First-principles data

With r2SCAN+rVV10, we obtain for a neutral vacant O site (4-fold site) in In6ReO12 (R-3) (periodic cell with 38 atoms) a total magnetization of the cell of 2 Bohr magnetons and a largest on-site spin moment of 0.492 Bohr magnetons.
With PBEsol, we obtain for substitutional Rh on the Si site in Mg2SiO4 (Cmc2_1) (1 out of 6) a substitution energy E_sub of 6.17 eV.